{"formula": "rhombohedral Zn7Nb6(0001) surface", "sg": "R-3m", "xc": "RPBE", "remark": "on the Nb side of (0001), with the saddle 0.95 eV below the gas", "dissociative adsorption barrier of gas-phase CO (RPBE) [eV]": 0.00}
{"formula": "trigonal Al2V4CN(10-10) surface", "sg": "P-3m1", "xc": "RPBE", "remark": "on (10−10), next to Al and V", "dissociative adsorption barrier of gas-phase CO (RPBE) [eV]": 0.25, "dissociation barrier of adsorbed CO (RPBE) [eV]": 1.48, "CO dissociation TS energy (RPBE) [eV]": 0.25, "RPBE dissociative adsorption energy of CO (adjacent fragments) [eV]": -1.65}